DFT results

Crystal; Symmetry; System; Theory; Remark; Result; measured
As2 Cs2 Hg1 Na2; R-3m, No. 166; -; PET-MAD-S 1.6 (machine-learned potential); -; wavenumber of the lowest-lying optical phonon at the Brillouin zone centre (negative if imaginary) 26.36 cm-1; -
Ba1 Rh1 Zn2; R3m, No. 160; on the lattice of BaRhCu2; DFT (LDA); -; calculated bandgap 0.00 eV; -
Hg1 Se4 Si1 Tl2; I-42m, No. 121; +3% biaxial strain in the (100) plane, other dimensions held; hybrid DFT (HSE06); -; "average nearest-neighbor distance ⟨d_NN⟩ 2.641 Å; minimum first-shell coordination distance d_min of Hg 2.742 Å; distance from mercury to the furthest atom in its first coordination sphere 2.742 Å"; -
InAl5N4As2; R3; +0.8% biaxial strain in the (0001) plane; DFT (PBEsol); -; "E_strained − E_unstrained 1.540 meV atom⁻¹; average in-plane normal stress (+ tensile, − compressive) 1.933 GPa"; -
Al1 Br4 Cu1; I-4, No. 82; on the lattice of CuAlCl4; PET-MAD-S 1.6 (machine-learned potential); without LO-TO splitting; highest phonon wavenumber at q = 0 (without LO–TO splitting) 401 cm-1; -
Au5 Nb1; Cmmm, No. 65; -; MACE-MPA-0 (machine-learned potential); "doubtful: it relaxed to a cell whose proportions differ from the given one's by over 8%; without LO-TO splitting"; highest phonon wavenumber at q = 0 (without LO–TO splitting) 146 cm-1; -
Hf2S; P63/mmc; +1.2% uniaxial strain along [11-20]; DFT (r2SCAN); -; volume per atom 19.5 A^3/atom; -
CaSbO2Cl; P21/m; +1% biaxial strain in the (001) plane; DFT (PBEsol); -; "wavenumber of the lowest-lying optical phonon at the Brillouin zone centre (negative if imaginary) 81.81 cm-1; mean clamped-ion dielectric constant 4.006; orientationally averaged refractive index in the long-wavelength limit 2.002"; -
Al4 Ni1 Ru3; Pmmm, No. 47; -; DFT (r2SCAN); -; electronic density of states near the Fermi level (within about 0.2 eV) 0.486 states/eV per atom; -
Au2 Ga1 Mg1 Zn1; P3m1, No. 156; -; hybrid DFT (HSE06); -; wavenumber of the lowest-lying optical phonon at the Brillouin zone centre (negative if imaginary) 62.56 cm-1; -
MgHfO3; R-3; -; DFT (PBEsol); -; static k value 14.6; -
C1 N4 Nb4 Ti1; P3m1, No. 156; -; DFT (PBEsol); -; volume per atom 10.6 A^3/atom; -
Cl2 H1 Y1; P6_3/mmc, No. 194; -; HSE06+D3(BJ); -; formation energy -2.07 eV/atom; -
Ge3 S2 Se2 Te2; P3m1, No. 156; on the lattice of Hf3S2Se2Te2; r²SCAN+rVV10; -; "average nearest-neighbor distance ⟨d_NN⟩ 2.628 Å; average first-shell bond length around the Ge site 2.627 Å"; -
Ti3S; Cmcm; -; hybrid DFT (HSE06); -; formation energy -0.93 eV/atom; -
Ba1 Ga1 Li1 Pd1; R3m, No. 160; -; hybrid DFT (HSE06); -; "elastic tensor component C13 19.06 GPa; elastic tensor component C33 53.76 GPa; elastic tensor component C44 6.84 GPa; ν (Hill average) 0.355; longitudinal acoustic velocity (polycrystalline average) 3.256 km s⁻¹; transverse sound velocity v_t of the polycrystalline aggregate 1.543 km s⁻¹"; -
Mg1 Sr1 Zn5; I-4m2, No. 119; -; hybrid DFT (HSE06); doubtful: it includes the strain energy of another functional's geometry; formation energy -0.15 eV/atom; -
CsRb3Sb2F10; Amm2; -; DFT (r2SCAN); -; "highest Gamma-point phonon wavenumber of the calculated cell 545.9 cm-1; excess enthalpy over a mechanical mixture of Cmcm Rb2SbF5 and Cmcm Cs2SbF5 6.254 meV atom⁻¹"; -
Hf3ZrIn2; P-3m1; -; DFT (r2SCAN); -; "D_calc 10.90 g cm⁻³; average nearest-neighbor distance ⟨d_NN⟩ 2.929 Å; lattice parameter a 5.005 Å; length of lattice vector c 6.012 Å; mean Zr–neighbor distance (11 nearest neighbors) 3.212 Å; mean Hf–neighbor distance (11 nearest neighbors) 3.143 Å"; -
Al1 Hf1 S1; P4/nmm, No. 129; -; r²SCAN+rVV10; -; calculated bandgap 0.00 eV; -
ordered Cd0.2Zn0.8Se0.2Te0.8; R3m, No. 160; -; PET-OMAD-S+D3(BJ) (machine-learned potential); -; formation energy -0.33 eV/atom; -
Co2 P2 Rb1; I4/mmm, No. 139; on the lattice of CsCo2P2; SevenNet-0 (machine-learned potential); without LO-TO splitting; highest phonon wavenumber at q = 0 (without LO–TO splitting) 336 cm-1; -
Ag1 Cu3 Rh2; P4/mmm, No. 123; -; SevenNet-l3i5 (machine-learned potential); doubtful: it relaxed to a cell whose proportions differ from the given one's by over 8%; wavenumber of the lowest-lying optical phonon at the Brillouin zone centre (negative if imaginary) 86.53 cm-1; -
LaInSe3; P21/m; -; DD-RSH-CAM; -; calculated bandgap 1.68 eV; -
KB3S5; P1; -; BEEF-vdW; -; formation energy -0.71 eV/atom; -
Li3 O4 U1; I4/mmm, No. 139; +3% uniaxial strain along [100]; OFR2; -; "maximum atom-resolved spin moment 1.050 μB; E_strained − E_unstrained 5.621 meV atom⁻¹; uniaxial stress (+ tensile, − compressive) 5.802 GPa"; -
Ag1 Cu1 Sb1; P4/nmm, No. 129; -; DFT (r2SCAN); -; "lattice parameter a 4.203 Å; length of lattice vector c 6.381 Å; D_calc 8.638 g cm⁻³; average nearest-neighbor distance ⟨d_NN⟩ 2.742 Å; mean Cu–neighbor distance (12 nearest neighbors) 2.819 Å"; -
B1 InN; -; +1.5% uniaxial strain along [110]; hybrid DFT (HSE06); -; "D_calc 8.508 g cm⁻³; average nearest-neighbor distance ⟨d_NN⟩ 2.304 Å; minimum first-shell coordination distance d_min of In 2.304 Å; distance from indium to the furthest atom in its first coordination sphere 2.336 Å; average transverse strain -0.358 %"; unstrained InN (P63mc): density = 6.81 g/cm³ (298 K)
Au1 Ca2 Pd1; Fm-3m, No. 225; -; DFT (r2SCAN); -; volume per atom 22.7 A^3/atom; -
B1 Ga3 N2 P2; P-4m2, No. 115; -; DFT (PBEsol); -; formation energy -0.33 eV/atom; -
Si1 Zn1; P2_1/m, No. 11; -; hybrid DFT (HSE06); doubtful; avg. Fermi velocity v_F 8.056 10⁵ m/s; -
LN-type ZnTiO3; -; -1.5% biaxial strain in the (0001) plane; DFT (PBEsol); -; static k value 33.4; unstrained ZnTiO3 (R-3): static permittivity = 21 (ceramic, at microwave frequency)